First-principles data

rhombohedral Bi3InS6 [R-3m, no. 166], R-3m order with 0% unlike pairs | r²SCAN+D3(BJ) | calculated E_gap 0.53 eV